At the r2SCAN+rVV10 level, R-3m Bi(0001) on P4/nmm LaOF(101) shows a shortest distance across of 2.61 Å and an interface dipole of 0.786 eV.

According to r2SCAN+rVV10, a film of HfSe3(001) on AgInTe2(110) has a work of separation of 0.223 J/m², a shortest distance across of 3.66 Å and an interface dipole of 0.00265 eV.

At the r2SCAN+rVV10 with HSE06 band edges level, V2Se9(110) contacted by Ag(100) (remark: this method failed a lab check: a barrier's change between two metals on one substrate) shows an electron barrier of 0.958 eV and a hole barrier of 0.575 eV.

According to r2SCAN+rVV10 with HSE06 band edges, the cubic GeTe(110)/Sr2SnS4(100) interface has a valence offset (film less substrate) of 2.41 eV and a conduction offset (film less substrate) of -0.897 eV.